Calculations on a neutral V_Sb center in K2AuSb (Cmcm) (32-atom cell) with r2SCAN yield a mean outward NN displacement Δr around the defect of -0.168 Å and a greatest distance moved by any host atom of 0.306 Å. Calculations on a neutral Te_Mo center (site 1 of 3) in TaMo3Se6Te2 (Cm) (24-atom cell) with r²SCAN+rVV10 yield a mean outward NN displacement Δr around the defect of 0.238 Å and a greatest distance moved by any host atom of 0.345 Å. With HSE06, we obtain for a neutral C-on-Si antisite (site 5 of 7) in TiSi7C8 (Cm) (64-atom cell) a mean outward NN displacement Δr around the defect of -0.222 Å and a greatest distance moved by any host atom of 0.224 Å. Calculations on a neutral As vacancy in BaAs2Te2Se6 (P-1) (33-atom cell) with PBEsol yield a mean outward NN displacement Δr around the defect of -0.046 Å and a greatest distance moved by any host atom of 0.867 Å. Calculations on a neutral Co_Mn center (next to 4 Mn and 4 Sb) in inverse Heusler Mn2CoSb (32-atom cell) with r2SCAN (remark: doubtful: the cell may not be fully relaxed) yield a mean outward NN displacement Δr around the defect of -0.064 Å and a greatest distance moved by any host atom of 0.085 Å. Calculations on a neutral V_As center (site 2 of 2) in ordered NbAs0.5P0.5 (C2) (36-atom cell) with r2SCAN yield a mean outward NN displacement Δr around the defect of -0.010 Å and a greatest distance moved by any host atom of 0.062 Å. Calculations on a neutral V_O center in Pb3TeO4I2 (C2) (30-atom cell) with r2SCAN yield a mean outward NN displacement Δr around the defect of -0.148 Å and a greatest distance moved by any host atom of 0.364 Å. With r2SCAN, we obtain for a neutral V_Si center (next to 4 Ge) in Ge4Si3C3 (Cm) (30-atom cell) (remark: doubtful: the cell's symmetry or starting geometry may have kept it from a lower structure) a mean outward NN displacement Δr around the defect of -0.355 Å and a greatest distance moved by any host atom of 1.387 Å. Calculations on a neutral V_Zr center (8-fold site) in Zr3SiO8 (I-42m) (24-atom cell) with r2SCAN yield a mean outward NN displacement Δr around the defect of 0.139 Å and a greatest distance moved by any host atom of 0.281 Å. Calculations on a neutral Te_S center (site 2 of 5) in ZrMo3S5Te3 (P3m1) (36-atom cell) with r²SCAN+D3(BJ) yield a mean outward NN displacement Δr around the defect of 0.126 Å and a greatest distance moved by any host atom of 0.146 Å. With r2SCAN, we obtain for a neutral Pd_Bi center in Pd9ZnBi2 (P4/mmm) (24-atom cell) a mean outward NN displacement Δr around the defect of -0.038 Å and a greatest distance moved by any host atom of 0.107 Å. With r2SCAN, we obtain for a neutral Pt_Sn center in ordered PtGe0.5Sn0.5 (Pmmn) (32-atom cell) a mean outward NN displacement Δr around the defect of 0.014 Å and a greatest distance moved by any host atom of 0.086 Å. With r2SCAN, we obtain for a neutral Si_C center in Sn2Si5C (Pm) (32-atom cell) a mean outward NN displacement Δr around the defect of 0.316 Å and a greatest distance moved by any host atom of 0.354 Å. With r2SCAN, we obtain for a neutral Zn vacancy (next to 3 S and 1 Te) in Zn3S2Te (Imm2) (30-atom cell) a mean outward NN displacement Δr around the defect of -0.039 Å and a greatest distance moved by any host atom of 0.256 Å. With HSE06, we obtain for a neutral Rb-on-Au antisite in Rb3K2AuBi2 (R-3m) (32-atom cell) a mean outward NN displacement Δr around the defect of 0.274 Å and a greatest distance moved by any host atom of 0.821 Å. Calculations on a neutral V_Ni center in Fe2CoNi (Cm) (36-atom cell) with r2SCAN (remark: doubtful: the cells may differ in a second way, such as a distortion that only some of them made, so their differences needn't come from the stated change) yield a mean outward NN displacement Δr around the defect of -0.023 Å and a greatest distance moved by any host atom of 0.268 Å. Calculations on a neutral V_C center (site 8 of 8) in W3Si5C8 (Pm) (64-atom cell) with r2SCAN yield a mean outward NN displacement Δr around the defect of -0.130 Å and a greatest distance moved by any host atom of 0.313 Å. With r2SCAN, we obtain for a neutral V_Hf center (site 3 of 3) in Hf3Ta4NbC8 (Cm) (48-atom cell) a mean outward NN displacement Δr around the defect of 0.073 Å and a greatest distance moved by any host atom of 0.087 Å. Calculations on a neutral S_Se center (site 2 of 6) in NbMo3S2Se6 (Cm) (24-atom cell) with r²SCAN+D3(BJ) yield a mean outward NN displacement Δr around the defect of -0.035 Å and a greatest distance moved by any host atom of 0.037 Å. Calculations on a neutral V_Ta center in LiSr3TaO6 (R-3c) (44-atom cell) with PBEsol yield a mean outward NN displacement Δr around the defect of 0.133 Å and a greatest distance moved by any host atom of 1.279 Å. With HSE06, we obtain for a neutral V_Te center (site 6 of 6) in Mg2BeCd3Te6 (P3m1) (48-atom cell) a mean outward NN displacement Δr around the defect of -0.329 Å and a greatest distance moved by any host atom of 0.546 Å. Calculations on a neutral C_Au center in Ta4AuC2P (P-6m2) (32-atom cell) with r2SCAN (remark: doubtful: the result may have an error that comes from the set-up or the analysis) yield a mean outward NN displacement Δr around the defect of -0.043 Å. Calculations on a neutral Al_Ga center (site 3 of 5) in ordered Ga0.875Al0.125Sb (Pmm2) (32-atom cell) with r2SCAN yield a mean outward NN displacement Δr around the defect of 0.011 Å and a greatest distance moved by any host atom of 0.011 Å. With r2SCAN, we obtain for a neutral V_Fe center (site 3 of 6) in MnFe14Ga (Cmmm) (32-atom cell) a mean outward NN displacement Δr around the defect of -0.116 Å and a greatest distance moved by any host atom of 0.168 Å. Calculations on a neutral V_Sc center (site 1 of 2) in YScAlN3 (P3m1) (48-atom cell) with r2SCAN yield a mean outward NN displacement Δr around the defect of 0.124 Å and a greatest distance moved by any host atom of 0.178 Å. With r2SCAN, we obtain for a neutral V_Sb center in Sr2Au2Sb (C2/m) (30-atom cell) a mean outward NN displacement Δr around the defect of -0.103 Å and a greatest distance moved by any host atom of 0.175 Å. Calculations on a neutral V_F center in AgCuF6 (P312) (24-atom cell) with r2SCAN yield a mean outward NN displacement Δr around the defect of 0.081 Å and a greatest distance moved by any host atom of 0.304 Å. With r2SCAN, we obtain for a neutral V_P center (site 3 of 4) in In6P4AsSb (C2) (36-atom cell) a mean outward NN displacement Δr around the defect of -0.197 Å and a greatest distance moved by any host atom of 0.375 Å. With r2SCAN, we obtain for a neutral V_Al center (next to 6 Al and 8 Ni) in PtNi5Al6 (Pmmm) (24-atom cell) a mean outward NN displacement Δr around the defect of -0.015 Å and a greatest distance moved by any host atom of 0.062 Å. With r2SCAN, we obtain for a neutral Co-on-Ru antisite in MnRuCoSi (F-43m) (32-atom cell) a mean outward NN displacement Δr around the defect of -0.050 Å and a greatest distance moved by any host atom of 0.058 Å. With r²SCAN+D3(BJ), we obtain for a neutral V_Pt center (next to 6 Se) in Hf2Pt2S3Se5 (P3m1) (48-atom cell) a mean outward NN displacement Δr around the defect of -0.130 Å and a greatest distance moved by any host atom of 0.888 Å. With r2SCAN, we obtain for a neutral V_N center (site 1 of 3) in GaAl5N3As3 (P1) (24-atom cell) a mean outward NN displacement Δr around the defect of -0.059 Å and a greatest distance moved by any host atom of 0.461 Å.